{"compound": "CsEuBrCl2", "space_group": "P4/mbm", "method": "r2SCAN+rVV10", "effective density of valence states at 300 K [per cm³]": 1.1e+21, "distance to the next valence band of its spin [eV]": 0.00}
{"compound": "K₂LaBiTe₄", "space_group": "P2/m, #10", "method": "r2SCAN+rVV10", "volume [Å³/atom]": 37.5}
{"compound": "RbInI₃", "space_group": "P1̄, #2", "method": "r2SCAN+rVV10", "theoretical least direct gap with spin-orbit coupling [eV]": 2.36}
{"compound": "La₆PtAu₂N", "space_group": "P2₁/c, #14", "method": "DFT (r2SCAN)", "net moment [μB/atom]": 0.04}